First-principles data

a (101)-oriented Sc3Ir2Zn surface [P4/mmm, No. 123] (slab thickness = 9.1 Å) was studied in HSE06 (remark: doubtful), where its average DOS within approximately ±0.2 eV of the Fermi level equals 0.446 states/eV per atom.